Computed values

According to r2SCAN, PbSb2O6 (lead metaantimonate) (space group C2/m, #12) has a mean electron mass of 0.49 electron masses.

At the LMBJ level, KAuCdS2 (potassium gold cadmium sulfide) (space group P2/c, #13) shows a mean electron mass of 0.59 electron masses.